First-principles data

Q: What does r2SCAN+U give for VSc2FeO6 (P1)?
A: The E_form is -2.98 eV per atom.

Task: estimate the r²SCAN result for ScZrGe (P-62m).
Answer: E_form -0.76 eV per atom

Q: What does r²SCAN give for Ni4ZrSi2 (P42/mnm)?
A: The E_form is -0.67 eV per atom.

Q: What does r2SCAN+rVV10 give for Pu3I7Br (P3m1)?
A: The E_form is -1.47 eV per atom.

Task: estimate the r²SCAN result for Sr2Pt2Ag (Immm).
Answer: E_form -0.75 eV per atom

Q: What does r²SCAN give for GaAu3La2 (Imm2)?
A: The E_form is -0.83 eV per atom.

Task: estimate the r2SCAN+rVV10 result for ordered Ba0.75Sr0.25Te (Cmmm).
Answer: E_form -2.09 eV per atom

Q: What does r²SCAN give for ReHfSi2 (Pbam)?
A: The E_form is -0.62 eV per atom.

Q: What does r²SCAN give for La8Ir4Pd (C2/m)?
A: The E_form is -0.72 eV per atom.

Task: estimate the r²SCAN result for CoZnSn (P21/m).
Answer: E_form 0.06 eV per atom

Task: estimate the r²SCAN result for PtCuSbO6 (P-31c).
Answer: E_form -0.87 eV per atom

Q: What does r2SCAN+rVV10 give for BaSc2P2 (I4/mmm)?
A: The E_form is -1.29 eV per atom.